DFT (r2SCAN) predicts that In6IrO12 in No. 148 has a bulk modulus B of 170 GPa.